We ran r2SCAN on the (10-10) surface of SnGe3 in R-3 (9.0 Å film) (remark: doubtful) and found that its D(E) averaged from about 0.2 eV below to about 0.2 eV above EF is 0.277 states/eV per atom.
We ran HSEsol on Ga2Ca2Sr in I4/mmm and found that its D(E) averaged from about 0.2 eV below to about 0.2 eV above EF is 0.626 states/eV per atom.